DFT results

[DFT (PBEsol)] NaBiZr2O6 (space group P4/mmm): effective mass of electrons = 0.41 m0
[r2SCAN meta-GGA] Na4FeO3 (space group Cc), +2% uniaxial strain along [001], other dimensions held: effective mass of electrons = 0.48 m0
[PW91] ordered Sn0.5Si0.5C (space group P3m1), -3% strain applied along the [0001] axis: effective mass of electrons = 0.39 m0
[rVV10] ordered W0.5Mo0.5Te2 (space group P-6m2): effective mass of electrons = 0.50 m0
[PBEsol+D3(BJ)] ordered AlP0.25As0.75 (space group Cm), (001) plane strained biaxially by -2.25%: effective mass of electrons = 0.33 m0
[PBEsol+D3] ordered Ga0.75Al0.25P (space group Amm2): effective mass of electrons = 0.27 m0
[GLLB-SC] HgMg3S3Se (space group P3m1): effective mass of electrons = 0.25 m0
[rVV10] Ge5Si7 (space group Pmm2) (remark: doubtful): effective mass of electrons = 0.28 m0
[DFT (PBEsol)] KBiTi2O6 (space group I-42m) (remark: doubtful): effective mass of electrons = 1.14 m0
[DFT (PBEsol)] Pb2ZrHfO6 (space group Pm) (remark: doubtful): effective mass of electrons = 0.33 m0
[rVV10] RbPbI2Br (space group P4/mmm), P = 3 GPa: effective mass of electrons = 0.13 m0
[rSCAN] MnBiSbTe4, sheet (remark: doubtful): effective mass of electrons = 0.11 m0
[r2SCAN meta-GGA] Mg3ScGaO6 (space group R3m), [1-100]–[0001] shear strain: +0.75%: effective mass of electrons = 0.51 m0
[PBE+rVV10L] Sc3SbSe3Te3 (space group Pm): effective mass of electrons = 0.83 m0
[DFT-LDA] Ca2BiTaO6 (space group I4/m), at 2 GPa: effective mass of electrons = 0.69 m0
[r2SCAN meta-GGA] Cs3Bi (tricesium bismuthide) (space group Fm-3m): effective mass of electrons = 0.16 m0
[DFT-LDA] Cd2ZnTe3 (space group Imm2): effective mass of electrons = 0.06 m0
[r2SCAN meta-GGA] Mg3Cd3SeTe5 (space group P3m1), +1.2% biaxial strain in the (10-10) plane: effective mass of electrons = 0.17 m0
[AM05] ordered Al0.75In0.25N (space group I4/mmm), +2.4% strain applied along the [001] axis: effective mass of electrons = 0.33 m0
[DFT (PBE)] KH3F4 (space group R-3c), under uniaxial strain of +4.5% in the [1-100] direction, other dimensions fixed: effective mass of electrons = 0.62 m0
[optB88-vdW] aphthitalite (K3NaS2O8), under biaxial strain of +2.4% in the (10-10) plane, other dimensions fixed: effective mass of electrons = 0.50 m0
[PBE+U] LiInW2O8 (lithium indium double tungstate) (space group P2) (remark: doubtful): effective mass of electrons = 2.39 m0
[r2SCAN meta-GGA] MgCd2S3 (space group P63mc), +2% biaxial strain in the (10-10) plane: effective mass of electrons = 0.19 m0
[DFT-LDA] In4GaAlN6 (space group P3m1), +2% strain applied along the [11-20] axis: effective mass of electrons = 0.06 m0
[DFT (PBE)] alpha-trisilicon tetranitride, (0001) plane strained biaxially by +0.5%: effective mass of electrons = 0.72 m0 [experiment: Si3N4 (amorphous): electron mass 0.5 m_e (film, approximate value)]
[r2SCAN meta-GGA] PbCdSe2 (space group R-3m), (0001) plane strained biaxially by +3%: effective mass of electrons = 0.20 m0
[mBJ] ordered Hf0.5Zr0.5O2 (space group Pc): effective mass of electrons = 1.68 m0
[PBEsol+D3(BJ)] Al3P2As (space group P3m1): effective mass of electrons = 0.31 m0
[DFT (PBEsol)] TiWO5 (space group Pm), (001) plane strained biaxially by -1%: effective mass of electrons = 0.68 m0
[rev-vdW-DF2] Sn5MgO6 (space group P4mm): effective mass of electrons = 0.40 m0
[r²SCAN+rVV10] Sc2GeSiO7 (space group Cm), under biaxial strain of +1.6% in the (001) plane, other dimensions fixed: effective mass of electrons = 2.12 m0
[DFT-LDA] ordered Ge1.5Si1.5N4 (space group C2), under biaxial strain of +2% in the (010) plane, other dimensions fixed: effective mass of electrons = 0.33 m0